Simulation summary

Within r2SCAN meta-GGA, Sc2PtGe [P21/m] is found to have an incompressibility of 112 GPa.
Mn3V2Si3O12 [Ia-3d] was studied in r²SCAN+U, where its incompressibility equals 162 GPa.
Within r2SCAN meta-GGA, Sm8IrPd7Sb16 [I-4m2] is found to have an incompressibility of 74 GPa.
Within r2SCAN meta-GGA, Ca2Ge [Pnma] is found to have an incompressibility of 38 GPa.
Sc3IrSi3 [Pnma] was studied in r2SCAN meta-GGA, where its incompressibility equals 135 GPa.
Within r2SCAN meta-GGA, Mg8Al15RuO32 [R-3m] is found to have an incompressibility of 199 GPa.
Within r²SCAN+D4, Ag2IF·H2O [P21] is found to have an incompressibility of 33 GPa.
Within r²SCAN+rVV10, orthorhombic copper(II) telluride is found to have an incompressibility of 29 GPa.
Within r²SCAN+rVV10, ordered Zr0.5Ti0.5Te2 [P2/m] is found to have an incompressibility of 29 GPa.
Pr2Ir3Al [P63/mmc] was studied in r2SCAN meta-GGA, where its incompressibility equals 159 GPa.
Within r²SCAN+rVV10, ordered CdSn0.5Si0.5As2 [I-4] is found to have an incompressibility of 64 GPa.
Within r2SCAN meta-GGA, DyHfF7 [P21] is found to have an incompressibility of 56 GPa.
Within r2SCAN meta-GGA, Cr (chromium metal) [Im-3m] is found to have an incompressibility of 107 GPa. As measured, Cr (Im-3m) has a bulk modulus of 160.1 GPa (293 K).
Within r2SCAN meta-GGA, Cu5Ge2Se7 [C2] is found to have an incompressibility of 70 GPa.
Within r2SCAN meta-GGA, Y4MgPd [F-43m] is found to have an incompressibility of 51 GPa.
Hg5Tl7 [C2/m] was studied in r²SCAN+rVV10, where its incompressibility equals 36 GPa.
Within r2SCAN meta-GGA, VFe6Ge [P4/mmm] is found to have an incompressibility of 137 GPa.
Mg2O(OH)2 [P-3m1] was studied in r²SCAN+rVV10, where its incompressibility equals 72 GPa.
Within r²SCAN+rVV10, ScNiSn [Pnma] is found to have an incompressibility of 113 GPa.
Within r²SCAN+U, inverse spinel FeGa2O4 [Imma] is found to have an incompressibility of 201 GPa.
Within r2SCAN meta-GGA, Cu2ZnGeTe2S2 [P1] is found to have an incompressibility of 66 GPa.
Mn2Fe3Al3 [Immm] was studied in r2SCAN meta-GGA, where its incompressibility equals 118 GPa.
Within r²SCAN+rVV10, CaY2Pd2 [R-3] (spin-restricted) is found to have an incompressibility of 65 GPa.
Sr3(BO3)As [P63/mmc] was studied in r2SCAN meta-GGA, where its incompressibility equals 60 GPa.